Simulation summary

* 4H-SiC (space group P63mc), vacancy on C's site, 4H polytype, hexagonal (h) C site, charge +2, no free-carrier scattering, 1e20 defects/cm³, averaged over directions: PBEsol (partly with r2SCAN force constants) + T-matrix and Boltzmann transport (remark: the same calculation in r2SCAN missed its lab check on dopants that give free carriers; the defect's scattering is probably a little low; from a small supercell, whose images affect the defect strongly; a lower structure may have been missed; this charge state may not be the stable one) lattice thermal conductivity at 300 K (free paths limited by boundaries to 20 nm) 23.8 W/(m K), lattice thermal conductivity at 300 K (free paths limited by boundaries to 100 nm) 47.4 W/(m K), lattice thermal conductivity at 300 K (free paths limited by boundaries to 1000 nm) 81.1 W/(m K)